Simulation summary

Crystal & Symmetry & System & Functional & Result \\
\hline
Nb$_6$Sn$_2$As & P-62m, hexagonal & on the lattice of Hf6Sn2As & r²SCAN+SOC & density of electronic states g(E) within roughly 0.2 eV on either side of the Fermi level 0.820 states/eV per atom \\
Nb$_2$RuCo$_3$ & R-3m, rhombohedral & +1.5% biaxial strain in the (0001) plane & r²SCAN & density of electronic states g(E) within roughly 0.2 eV on either side of the Fermi level 1.464 states/eV per atom; strain energy 7.390 meV atom⁻¹; average in-plane stress (σ$_{xx}$ + σ$_{yy}$)/2 (tensile > 0) 6.097 GPa \\
TaAgCu & P4/nmm, tetragonal & -1% uniaxial strain along [100] & r²SCAN & density of electronic states g(E) within roughly 0.2 eV on either side of the Fermi level 0.382 states/eV per atom; strain energy 1.042 meV atom⁻¹; uniaxial stress σ (positive in tension) -2.152 GPa \\
LaNi$_4$Co & Cmmm, orthorhombic & - & SOGGA & density of electronic states g(E) within roughly 0.2 eV on either side of the Fermi level 1.180 states/eV per atom; spin polarization near E$_F$ -61.29 %; maximum local spin moment 1.364 μB \\
IrPtGe$_2$Si$_2$ & R-3m, rhombohedral & - & HSE06 & density of electronic states g(E) within roughly 0.2 eV on either side of the Fermi level 0.164 states/eV per atom \\
HfTi$_3$C$_3$Si & R3m, rhombohedral & - & mBEEF & density of electronic states g(E) within roughly 0.2 eV on either side of the Fermi level 0.276 states/eV per atom \\
Ca2Pd2Zn & Immm & +5.4% shear strain between [010] and [100] & BLYP & density of electronic states g(E) within roughly 0.2 eV on either side of the Fermi level 0.413 states/eV per atom; strain energy 5.903 meV atom⁻¹; shear stress σ$_s$ 1.740 GPa \\
Nb$_2$WMo & Fm-3m, cubic & - & LDA+SOC & density of electronic states g(E) within roughly 0.2 eV on either side of the Fermi level 0.569 states/eV per atom; average electron speed at the Fermi level 8.153 10⁵ m/s \\
Cr$_8$Al & I4/mmm, tetragonal & -1% uniaxial strain along [001] & MS2 & density of electronic states g(E) within roughly 0.2 eV on either side of the Fermi level 0.657 states/eV per atom \\
HfV3CN2 & Imm2 & on the lattice of HfNb3CN2 & r²SCAN & density of electronic states g(E) within roughly 0.2 eV on either side of the Fermi level 0.698 states/eV per atom \\
YScTi2V2Ir4 & C222 & - & r²SCAN+SOC & density of electronic states g(E) within roughly 0.2 eV on either side of the Fermi level 0.706 states/eV per atom \\
AuGaO$_2$ & P6$_3$/mmc, hexagonal & - & PBEsol & density of electronic states g(E) within roughly 0.2 eV on either side of the Fermi level 0.092 states/eV per atom \\